Calculated properties

Hf2Ag (Cmmm) / MS2 (remark: doubtful: it includes the strain energy of another functional's geometry) / formation enthalpy 0.1 eV atom⁻¹
NiFeF5 (C2/c) / PBE+U / calculated E_CBM − E_VBM over the mesh k-points only (may exceed the true E_g, taken as 0 if below 0.1 eV) 3.59 eV